Calculated properties

formula, case, functional, remark, result
gas-phase reaction InH3 + HF → InH2F + H2, -, transition-state theory on r2SCAN-D4//PBE0-D3(BJ), not checked against measurements; the barrier from the reactants' complex may be much higher, log10 of the pseudo-first-order rate constant in s⁻¹ at 100 Pa of co-reactant and 200 °C 4.9; log10 of the pseudo-first-order rate constant in s⁻¹ at 100 Pa of co-reactant and 300 °C 4.7; log10 of the pseudo-first-order rate constant in s⁻¹ at 100 Pa of co-reactant and 400 °C 4.6
gas-phase reaction Ta(NtBu)(NEt2)3 + SiH4 → Ta(NtBu)H(NEt2)2 + SiH3(NEt2), -, transition-state theory on ωB97M(2)//ωB97M-V, not checked against measurements; the saddle lies below the separated products, log10 of the pseudo-first-order rate constant in s⁻¹ at 100 Pa of co-reactant and 200 °C -5.4; log10 of the pseudo-first-order rate constant in s⁻¹ at 100 Pa of co-reactant and 300 °C -4.2; log10 of the pseudo-first-order rate constant in s⁻¹ at 100 Pa of co-reactant and 400 °C -3.4
gas-phase reaction SiH(NMe2)3 + H2O → Si(NMe2)3(OH) + H2, -, transition-state theory on ωB97M(2)//PBE0-D3(BJ), not checked against measurements; the barrier from the reactants' complex may be much higher, log10 of the pseudo-first-order rate constant in s⁻¹ at 100 Pa of co-reactant and 200 °C -14.8; log10 of the pseudo-first-order rate constant in s⁻¹ at 100 Pa of co-reactant and 300 °C -11.9; log10 of the pseudo-first-order rate constant in s⁻¹ at 100 Pa of co-reactant and 400 °C -9.8
the gas-phase reaction Rh(hfac)(C2H4)2 + H2 → RhH(C2H4)2 + Hhfac, hfac: hexafluoroacetylacetonato, transition-state theory on r2SCAN-D4//PBE0-D3(BJ), not checked against measurements; the saddle lies below the separated products; oxidative addition wasn't searched, log10 of the pseudo-first-order rate constant in s⁻¹ at 100 Pa of co-reactant and 200 °C -6.6; log10 of the pseudo-first-order rate constant in s⁻¹ at 100 Pa of co-reactant and 300 °C -4.6; log10 of the pseudo-first-order rate constant in s⁻¹ at 100 Pa of co-reactant and 400 °C -3.3
gas-phase reaction Si2H6 + HF → SiH3F + SiH4, -, transition-state theory on r2SCAN-D4//PBE0-D3(BJ), not checked against measurements; the barrier from the reactants' complex may be much higher, log10 of the pseudo-first-order rate constant in s⁻¹ at 100 Pa of co-reactant and 200 °C -10.4; log10 of the pseudo-first-order rate constant in s⁻¹ at 100 Pa of co-reactant and 300 °C -8.0; log10 of the pseudo-first-order rate constant in s⁻¹ at 100 Pa of co-reactant and 400 °C -6.3
gas-phase reaction MgCp2 + HF → MgCpF + CpH, -, transition-state theory on PBE0-D3(BJ), not checked against measurements; the saddle lies below the separated products; the reactants first form a complex; the barrier from the reactants' complex may be much higher, log10 of the pseudo-first-order rate constant in s⁻¹ at 100 Pa of co-reactant and 200 °C 6.6; log10 of the pseudo-first-order rate constant in s⁻¹ at 100 Pa of co-reactant and 300 °C 6.0; log10 of the pseudo-first-order rate constant in s⁻¹ at 100 Pa of co-reactant and 400 °C 5.6
gas-phase reaction CoCp(C2H4)2 + H2 → CoH(C2H4)2 + CpH, -, transition-state theory on ωB97M-V//PBE0-D3(BJ), not checked against measurements; spin-contaminated; the products need a change of spin; oxidative addition wasn't searched, log10 of the pseudo-first-order rate constant in s⁻¹ at 100 Pa of co-reactant and 200 °C -19.3; log10 of the pseudo-first-order rate constant in s⁻¹ at 100 Pa of co-reactant and 300 °C -15.1; log10 of the pseudo-first-order rate constant in s⁻¹ at 100 Pa of co-reactant and 400 °C -12.1
gas-phase reaction PtMe2(cod) + HF → PtMeF(cod) + CH4, "cod: 1,5-cyclooctadiene", transition-state theory on ωB97M-V//PBE0-D3(BJ), not checked against measurements; the barrier from the reactants' complex may be much higher, log10 of the pseudo-first-order rate constant in s⁻¹ at 100 Pa of co-reactant and 200 °C -6.5; log10 of the pseudo-first-order rate constant in s⁻¹ at 100 Pa of co-reactant and 300 °C -4.9; log10 of the pseudo-first-order rate constant in s⁻¹ at 100 Pa of co-reactant and 400 °C -3.7
gas-phase reaction Ga(NEt2)3 + HF → GaF(NEt2)2 + HNEt2, -, transition-state theory on r2SCAN-D4//PBE0-D3(BJ), not checked against measurements; the reactants first form a complex; the barrier from the reactants' complex may be much higher, log10 of the pseudo-first-order rate constant in s⁻¹ at 100 Pa of co-reactant and 400 °C 6.7
gas-phase reaction SiMe3(NMe2) + NH3 → SiMe3(NH2) + HNMe2, -, transition-state theory on r2SCAN-D4//PBE0-D3(BJ), not checked against measurements; the barrier from the reactants' complex may be much higher, log10 of the pseudo-first-order rate constant in s⁻¹ at 100 Pa of co-reactant and 200 °C -12.3; log10 of the pseudo-first-order rate constant in s⁻¹ at 100 Pa of co-reactant and 300 °C -9.9; log10 of the pseudo-first-order rate constant in s⁻¹ at 100 Pa of co-reactant and 400 °C -8.1
gas-phase reaction Ir(MeCp)(chd) + HF → IrF(chd) + MeCpH, "chd: 1,3-cyclohexadiene", transition-state theory on ωB97M(2)//PBE0-D3(BJ), not checked against measurements; the saddle lies below the separated products; the barrier from the reactants' complex may be much higher, log10 of the pseudo-first-order rate constant in s⁻¹ at 100 Pa of co-reactant and 200 °C -13.4; log10 of the pseudo-first-order rate constant in s⁻¹ at 100 Pa of co-reactant and 300 °C -10.6; log10 of the pseudo-first-order rate constant in s⁻¹ at 100 Pa of co-reactant and 400 °C -8.7
gas-phase reaction Se(NEt2)2 + H2O → Se(NEt2)(OH) + HNEt2, -, transition-state theory on ωB97M-V//PBE0-D3(BJ), not checked against measurements; the barrier from the reactants' complex may be much higher, log10 of the pseudo-first-order rate constant in s⁻¹ at 100 Pa of co-reactant and 200 °C -12.0; log10 of the pseudo-first-order rate constant in s⁻¹ at 100 Pa of co-reactant and 300 °C -9.5; log10 of the pseudo-first-order rate constant in s⁻¹ at 100 Pa of co-reactant and 400 °C -7.8
gas-phase reaction GaMe2(OiPr) + H2O → GaMe2(OH) + iPrOH, -, transition-state theory on ωB97M(2)//PBE0-D3(BJ), not checked against measurements; the saddle lies below the separated products; the reactants first form a complex; the barrier from the reactants' complex may be much higher, log10 of the pseudo-first-order rate constant in s⁻¹ at 100 Pa of co-reactant and 200 °C 5.5; log10 of the pseudo-first-order rate constant in s⁻¹ at 100 Pa of co-reactant and 300 °C 4.9; log10 of the pseudo-first-order rate constant in s⁻¹ at 100 Pa of co-reactant and 400 °C 4.4
gas-phase reaction Zn(OiPr)2 + H2O → Zn(OH)(OiPr) + iPrOH, -, transition-state theory on PBE0-D3(BJ), not checked against measurements; the saddle lies below the separated products; the reactants first form a complex; the barrier from the reactants' complex may be much higher, log10 of the pseudo-first-order rate constant in s⁻¹ at 100 Pa of co-reactant and 200 °C 4.6; log10 of the pseudo-first-order rate constant in s⁻¹ at 100 Pa of co-reactant and 300 °C 4.2; log10 of the pseudo-first-order rate constant in s⁻¹ at 100 Pa of co-reactant and 400 °C 3.9
gas-phase reaction SnCp2 + H2O → SnCp(OH) + CpH, -, transition-state theory on PBE0-D3(BJ), not checked against measurements; the barrier from the reactants' complex may be much higher, log10 of the pseudo-first-order rate constant in s⁻¹ at 100 Pa of co-reactant and 200 °C -1.7; log10 of the pseudo-first-order rate constant in s⁻¹ at 100 Pa of co-reactant and 300 °C -0.9; log10 of the pseudo-first-order rate constant in s⁻¹ at 100 Pa of co-reactant and 400 °C -0.3
the gas-phase reaction AlHMe2 + NH3 → AlHMe(NH2) + CH4, -, transition-state theory on ωB97M-V//PBE0-D3(BJ), not checked against measurements; the barrier from the reactants' complex may be much higher, log10 of the pseudo-first-order rate constant in s⁻¹ at 100 Pa of co-reactant and 200 °C 0.1; log10 of the pseudo-first-order rate constant in s⁻¹ at 100 Pa of co-reactant and 300 °C 0.6; log10 of the pseudo-first-order rate constant in s⁻¹ at 100 Pa of co-reactant and 400 °C 1.0